First-principles data

- Sc-doped polar orthorhombic Hf0.75Zr0.25O2 (Pca2₁) with Sc on 12.5% of cation sites and charge-compensating vacancies on 3.12% of O sites, relaxed lattice parameters and positions (zero stress), one Hf21Zr7Sc4O62 SQS, no configurational averaging: r2SCAN+rVV10 volume per cation site 33.27 Å³, mean polar displacement of the anions from their fluorite sites 0.221 Å
- reaction SiH(CH3)3* → SiH(CH3)2* + CH3* on Mo(110) precovered with 2.3 acac per nm², 1.75 nm² cell, acac: acetylacetonate: harmonic transition-state theory on RPBE//rev-vdW-DF2 (remark: the layer has a lower arrangement that the search missed; only an estimate, as no saddle converged; may be too fast, as any rise to the separated fragments isn't counted; further bonds break past the saddle; the reactant is unbound in this method, so this means little) log10 of the forward rate constant in s⁻¹ (200 °C) -13.4, log10 of the forward rate constant in s⁻¹ (300 °C) -9.2, log10 of the forward rate constant in s⁻¹ (400 °C) -6.3
- o-hafnium dioxide [Pca2_1], La–La complex (La_Hf–La_Hf), charge -1, spin 1/2, about C1 symmetry, nucleus: O with 2 Hf at 1.99 to 2.13 Å, 1 O at 2.25 Å and 1 La at 2.58 Å, 2.25 Å from the atom with the most spin: PBEsol on HSE06 geometries (remark: this charge is never the stable one; the defect's images may have set the spin's place; the electron may be partly the host's own) isotropic ¹⁷O hyperfine coupling a -29.3 MHz, axial ¹⁷O hyperfine coupling b (A∥ = a + 2b) -57.9 MHz, quadrupole coupling eQVzz/h of ¹⁷O -5.96 MHz, net spin on the atom (in its Voronoi cell) 0.375 electrons
- ruthenium monoaluminide [Pm-3m], randomly distributed substitutional Nb on Al sites, concentration 6% on the aluminum sublattice, 2.8 per 100 sites overall: PBEsol root-mean-square displacement of the atoms from their lattice sites 0.03 Å, largest principal strain against the perfect crystal at equal volume (in any cell, uncertain by up to 2 points) 0.1 %
- α-cristobalite SiO2(101) with 4.9 single silanols per nm², reaction O-MoCl4* + H2O2 → O-MoCl3(OOH)* + HCl (co-reactant's ligand exchange; following O-H* + MoCl5 → O-MoCl4* + HCl; the grafted Mo is bonded to one O of the surface), 1.63 nm² cell: HSE06-D3(BJ)//r2SCAN+rVV10 with a CCSD(T) cluster correction (remark: not checked against measurements; other bonds change too) reaction energy (from the separated reactants to the separated products) 0.11 eV, reaction energy (from the separated reactants to the adsorbed products, before desorption) -0.20 eV, desorption energy of the gaseous product 0.32 eV
- slab model of the orthorhombic Pca21 Hf0.5Zr0.5O2 (100) surface (free-standing, 6 cation layers), polar axis c, Hf and Zr in alternate planes, 1×2 cell, bare, doped with 1 La for Hf and 1 F for O per 51 Å² cell, dopants in the second cation layer at the face with the lower vacuum level before doping: r2SCAN+rVV10 (remark: not checked against measurements) mean effective coordination number of La 6.5, mean bond length of La 2.367 Å, mean Bader charge of La 2.16 e, mean number of cations bound to F 3, mean bond length of F 2.350 Å, mean Bader charge of F -0.82 e
- Be-doped polar orthorhombic ZrO2 (Pca2₁) with Be on 3.12% of cation sites and charge-compensating vacancies on 1.56% of O sites, (001) film, in-plane biaxial strain -2%, a single quasi-random Zr31BeO63 configuration, best (lowest) unconstrained path found for reversing P in 32 f.u.: r2SCAN (remark: not checked against measurements) switching barrier 18.6 meV per formula unit
- 5-coordinated surface site of ScF3 (100), ligand transfer F* + TiCl4 → Cl* + TiFCl3, which hands Cl to a top Sc atom (originally bonded to 5 F; already with 1 Cl in place of as many F), A = 1.62 nm² per surface cell: r2SCAN+rVV10 zero-point correction to the adsorption energy before reaction 0.03 eV
- wurtzite GaN [P63mc], Al on Ga's site next to Be on Ga's site, charge -1, atom: N with 1 Be at 1.85 Å, 1 Al at 1.88 Å and 2 Ga at 1.93 Å, 1.9 Å from the defect: HSE06 ΔSCF on r2SCAN geometries (remark: such values missed their lab check) core-level N 1s binding-energy shift (relative to the perfect crystal) -0.96 eV
- bare Ti(0001), ordered monolayer of the amine C8H19N (R-NH2 → RNH2*, R = octyl), 3.85 molecules per nm², 2 per cell: optB88-vdW on rev-vdW-DF2 geometries (remark: not checked against measurements; r2SCAN+rVV10's magnetism here may be an artefact; noisy by about 0.05 eV) work function of the uncoated surface 4.58 eV
- titanium disilicide [P6_222], C40 structure, uniaxial tension along [2-1-10], all other stress components relaxed: RPBE true tensile stress (at 15% tensile strain) 22.5 GPa, true tensile stress (at 17.5% tensile strain) 22.0 GPa
- amorphous indium gallium zinc oxide with an atomic ratio of In:Ga:Zn = 1:1:4, O atom (bonded to 1 Ga and 3 Zn at 1.84 to 2.09 Å), quenched structure 6, no defects: HSE06 on r2SCAN geometries (remark: such values missed their lab check; a learned potential made the glass) quadrupole coupling C_Q of ¹⁷O -1.92 MHz